According to r2SCAN+SOC, Sr<sub>2</sub>ZnCd<sub>3</sub>Ge<sub>2</sub>Si<sub>2</sub> (#5) (remark: doubtful: the cell and its end members may not have kept one structure) has a mixing energy relative to SrZn<sub>2</sub>GeSi and SrCd<sub>2</sub>GeSi in the I4mm structure of 11.97 meV per atom.